DFT results

scheelite-type calcium tungstate (101) (14.2 Å thick) was studied in WC, where its calculated smallest direct gap equals 3.990 eV.
Within HISS, K<sub>2</sub>CuVSe<sub>4</sub> (Fddd) is found to have a calculated smallest direct gap of 2.392 eV.
Within DFT-HSE06, BaCaZnAs<sub>2</sub> (110) (Cmc2<sub>1</sub>) (4.2 Å thick) is found to have a calculated smallest direct gap of 1.787 eV.
BaCuAs (001) (P2<sub>1</sub>3) (16.5 Å thick) was studied in DFT-HSE06, where its calculated smallest direct gap equals 1.520 eV.
Within HSE12, CsIF (I4/mmm) is found to have a calculated smallest direct gap of 3.490 eV and a hole mass (harmonic mean over directions) of 1.569 m_e.
Within HISS, a (11-20) thin film of YTlGeBr<sub>6</sub> (~14 Å thick, indexed on the ordered crystal's axes, outermost Br replaced by I) is found to have a calculated smallest direct gap of 4.142 eV.
MgHfN<sub>2</sub> (R-3m) was studied in DFT-HSE06, where its calculated smallest direct gap equals 3.502 eV.
Within PBE0@PBE, RbK2Cl3(0 1 0) surface (#71) (thickness t = 12.7 Å) is found to have a calculated smallest direct gap of 6.872 eV.
Within DFT-HSE06, Ce<sub>2</sub>N<sub>2</sub>Se (10-11) (P-3m1) (9.1 Å thick) is found to have a calculated smallest direct gap of 1.561 eV.
A two-dimensional (2D) nanosheet of MoReS<sub>4</sub> (Cm) (1-layer) was studied in HSE06+D3(BJ), where its calculated smallest direct gap equals 1.282 eV.
MgSb<sub>2</sub>F<sub>8</sub> (C2/m) was studied in HSE06+D3, where its calculated smallest direct gap equals 6.270 eV and its hole mass (harmonic mean over directions) equals 3.025 m_e.
NaAlSe<sub>2</sub> (110) (I-42d) (9.4 Å thick) was studied in DFT-PBEsol (remark: doubtful: this method may have relaxed the cell to another structure than the given one), where its calculated smallest direct gap equals 2.517 eV.